Computed values

compound; symmetry; theory; computed widest gap near the Fermi level [eV]; computed gap between filled and empty levels [eV]
Zn5MgSeTe5; P3m1; PBE0-1/3; 3.576; 3.576